Calculated properties

## HCl adsorbed on Si-terminated PtSi(011) (axes b < a < c) precovered with 10.1 F per nm², 1.58 nm² cell
rev-vdW-DF2 results
remark: the surface itself rearranges; the layer rearranges into a lower form than its reference; an adsorbed state may be short-lived; the layer has a lower arrangement that the search missed; may include a further rebuilding of the surface
chlorine–hydrogen bond length in the adsorbate: 1.29 Å